Simulation summary

- Cu1 Ge2 La2 Ni1 [P-6m2, hexagonal]: PBEsol room-temperature resistivity 40 μΩ-cm
- Ag1 Al8 Ti2 [P4/mmm, tetragonal]: r²SCAN room-temperature resistivity 26 μΩ-cm